DFT results

monoclinic hafnium oxide (space group P21/c), Mn(Hf), +1 charge state, S = 2, near-C1 symmetry / PBEsol on HSE06 geometries (remark: the ground state is unsure) / total hafnium spin population: 0.02 electrons / total manganese spin population: 2.77 electrons / total oxygen spin population: 1.22 electrons